DFT results

## trigonal Mo2WS5Se (P3m1)
PBE+D3(BJ) results
lattice constant a: 3.173 Å
lattice constant c: 18.18 Å

## orthorhombic Y3Ru (Pnma), (1 0 0)-oriented surface, 10.8 Å slab
r²SCAN+rVV10 results
work function: 2.9 eV